Simulation summary

Tl₂PdI₂Cl₂ in Pmm2 was studied in r2SCAN+rVV10, where its EFG V_zz (I) equals 55.2 ×10²¹ V/m², its quadrupole asymmetry parameter for iodine equals 0.04, its magnitude of the I quadrupole coupling constant equals 919 MHz, its highest I NQR frequency equals 276 MHz, its EFG V_zz (Cl) equals 13.0 ×10²¹ V/m² and its quadrupole asymmetry parameter for chlorine equals 0.17.
Within r2SCAN, Li₃SrVN₃ in R3̄ is found to have a V/N of 12.0 A^3/atom.
Within r2SCAN+U+rVV10, KFe₂PdBr₈ in Cm is found to have an electron DOS effective mass of 5.5 m_e, an effective conduction band density of states (300 K) of 3.2e+20 cm⁻³, a gap to the next-higher conduction band in the same spin channel of 0.23 eV, an energy separation to the opposite-spin conduction band minimum of 0.04 eV, an effective mass of a hole (m*_h) of 3.3 m_e and a m_h* (DOS) of 2.7 m_e.
KNa₄Br₅ in C2/m was studied in r2SCAN+rVV10, where its electron DOS effective mass equals 0.34 m_e, its effective conduction band density of states (300 K) equals 5e+18 cm⁻³, its spacing of the two lowest CBs equals 2.00 eV, its effective mass of a hole (m*_h) equals 2.8 m_e, its m_h* (DOS) equals 5.2 m_e and its effective density of states for holes at T = 300 K equals 2.9e+20 cm⁻³.
HfNiAs in Pnma was studied in r2SCAN, where its unscreened Drude plasma frequency ħω_p equals 2.87 eV, its minimum unscreened plasma energy over polarizations equals 2.50 eV, its lowest plasmon energy ħω_pl equals 20.28 eV, its solar-weighted absorptance of an optically thick sample equals 49 %, its visible light transmission (VLT) through a 10 nm film equals 25 % and its width of the hyperbolic region equals 0.00 eV.
Within r2SCAN, CsBeCrS₃ in Cmcm is found to have a magnitude of the Be quadrupole coupling constant of 0.330 MHz, a highest Be NQR frequency of 0.170 MHz, an EFG V_zz (Cr) of 3.49 ×10²¹ V/m², a quadrupole asymmetry parameter for chromium of 0.32, a magnitude of the Cr quadrupole coupling constant of 12.7 MHz and a highest Cr NQR frequency of 6.44 MHz.
Within r2SCAN shifted to the HSE06 gap+SOC, FrAtCl2 in R-3m is found to have an index of refraction at 589 nm for light polarized perpendicular to the c-axis of 1.75 and a refractive index at 589 nm for light polarized along c of 2.32.
K₂CuBr₄ in P4/mmm was studied in r2SCAN+U+rVV10, where its magnetization M equals 0.00 μB/atom.
CsY(SeO₃)Cl₂ in P2₁/c was studied in r2SCAN+rVV10, where its average QTAIM charge of Cs equals 0.88 e, its average QTAIM charge of Y equals 2.28 e, its average QTAIM charge of Se equals 2.10 e, its average QTAIM charge of Cl equals -0.80 e and its average QTAIM charge of O equals -1.22 e.
Within r2SCAN+U, Zr₁₁VO₂₄ in Pmm2 is found to have a bulk modulus of 192 GPa.
C₈H₁₀O₄ in P1̄ was studied in r2SCAN+rVV10, where its electron mass in a direction 9° away from the perpendicular to the b–c plane equals 0.88 m_e, its effective electron mass at 16° to the c direction equals 3.0 m_e and its electron effective mass at 16° from the normal to the ac plane equals 21 m_e.
Rb₂LiTiSb₂ in Ibam was studied in r2SCAN+rVV10, where its avg. Bader vol. (Rb) equals 31.4 Å³, its avg. Bader vol. (Li) equals 4.3 Å³, its avg. Bader vol. (Ti) equals 14.7 Å³ and its avg. Bader vol. (Sb) equals 55.8 Å³.
Within r2SCAN, CaY3Pt4 in Pm is found to have a total DOS at the Fermi energy calculated with SOC of 0.52 per eV per atom and a SOC-corrected cohesive energy of 5.58 eV/atom.
Within r2SCAN, Ir₂HfGa in I4/mmm is found to have a magnitude of the Ga quadrupole coupling constant of 4.76 MHz and a highest Ga NQR frequency of 2.38 MHz.
MgHfPdPt in F4̄3m was studied in r2SCAN, where its Drude plasma frequency equals 5.93 eV, its Fermi velocity v_F (rms) equals 6.82 ×10⁵ m/s and its ρ_0λ product equals 9.67 ×10⁻¹⁶ Ω m².
Within r2SCAN, Ba₂PdAg in P2₁/m is found to have an ε_1 at 633 nm of 0.13 and an optical dielectric constant (imaginary part, 633 nm) of 11.
Within r2SCAN+rVV10, ZnAl₂Te₂Se₂ in C2 is found to have a splitting of the top two valence bands of 0.30 eV.
CaSnVF₆ in P3̄1c was studied in r2SCAN+U, where its μ_0M equals 0.25 T.
Ti₄TaRh₃ in P4/mmm was studied in r2SCAN, where its Drude plasma frequency equals 4.25 eV, its Fermi velocity v_F (rms) equals 3.31 ×10⁵ m/s, its ρ_0λ product equals 9.76 ×10⁻¹⁶ Ω m², its lowest free-carrier plasma energy equals 2.49 eV, its max. plasma freq. equals 4.90 eV and its product of resistivity and electron mean free path along the most favourable axis equals 7.54 ×10⁻¹⁶ Ω m².
Within r2SCAN+rVV10, SrZnSb₂ in I4/mmm is found to have an unscreened Drude plasma frequency ħω_p of 3.71 eV, a minimum unscreened plasma energy over polarizations of 0.66 eV, a lowest plasmon energy ħω_pl of 13.00 eV, a solar-weighted absorptance of an optically thick sample of 52 %, a visible light transmission (VLT) through a 10 nm film of 51 % and a width of the hyperbolic region of 1.25 eV.
Within r2SCAN, MnFePt₄Ga₂ in P4/mmm is found to have a shortest Fe–Pt distance of 2.70 Å, a shortest Pt–Ga distance of 2.70 Å and a shortest Mn–Pt distance of 2.71 Å.
Within r2SCAN+U, MnInCr₂O₆ in P1 is found to have a formation energy from the elements of -2.12 eV/atom.
Within r2SCAN, Zn₂InO₂(PO₄) in C2/c is found to have an EFG V_zz (Zn) of -7.07 ×10²¹ V/m², a quadrupole asymmetry parameter for zinc of 0.38, a magnitude of the Zn quadrupole coupling constant of 20.9 MHz, a highest Zn NQR frequency of 6.09 MHz, an EFG V_zz (In) of 21.0 ×10²¹ V/m² and a quadrupole asymmetry parameter for indium of 0.97.
Within r2SCAN, Hf₃Ti₂Rh₃ in Immm is found to have a Drude plasma frequency of 3.24 eV, a Fermi velocity v_F (rms) of 3.68 ×10⁵ m/s, a ρ_0λ product of 19.2 ×10⁻¹⁶ Ω m², a lowest free-carrier plasma energy of 2.11 eV, a max. plasma freq. of 4.36 eV and a product of resistivity and electron mean free path along the most favourable axis of 11.4 ×10⁻¹⁶ Ω m².